compound & method & remark & log10 k_des(200 °C) in s⁻¹ & log10 k_des(300 °C) in s⁻¹ & log10 k_des(400 °C) in s⁻¹ \\
\hline
BHF2(ads) on Mo(321) & detailed balance with unit sticking on optB88-vdW//rev-vdW-DF2 & the same calculation in rev-vdW-DF2 missed its lab check on binding energies & 4.6 & 6.6 & 8.0 \\
BH2N(C(CH3)(NCH3))(CH3) adsorbed on Ru(0001) & detailed balance with unit sticking on optB88-vdW//rev-vdW-DF2 & the same calculation in rev-vdW-DF2 missed its lab check on binding energies & -14.1 & -8.0 & -3.7 \\
CH3CHNCH3/RuSi(110) (CsCl-type, Ru/Si-terminated) & detailed balance with unit sticking on rev-vdW-DF2 & this method missed its lab check on binding energies & 5.9 & 7.7 & 9.0 \\
Al(C2H5)2F adsorbed on Al/Ir-terminated IrAl(110) & detailed balance with unit sticking on optB88-vdW//rev-vdW-DF2 & the same calculation in rev-vdW-DF2 missed its lab check on binding energies & -3.7 & 0.3 & 3.1 \\
NH3 on the Co/Si-terminated (100) surface of CoSi & detailed balance with unit sticking on RPBE//rev-vdW-DF2 & the same calculation in rev-vdW-DF2 missed its lab check on binding energies & 8.6 & 9.8 & 10.6 \\
CH3CH(CH3)OH adsorbed on N/Ti-terminated TiN(100) & detailed balance with unit sticking on r²SCAN+rVV10//rev-vdW-DF2 & the same calculation in rev-vdW-DF2 missed its lab check on binding energies & 7.4 & 9.0 & 10.0 \\
c-CH2CH2CH2CH2CH2CH2/Cu(111) & detailed balance with unit sticking on optB88-vdW//rev-vdW-DF2 & the same calculation in rev-vdW-DF2 missed its lab check on binding energies & 8.7 & 9.8 & 10.5 \\
SiI4 adsorbed on Si-terminated TiSi(210) (axes b < c < a) & detailed balance with unit sticking on optB88-vdW//rev-vdW-DF2 & the same calculation in rev-vdW-DF2 missed its lab check on binding energies; an adsorbate has partly split; some starts fell apart, so it may be short-lived & -14.7 & -9.3 & -5.6 \\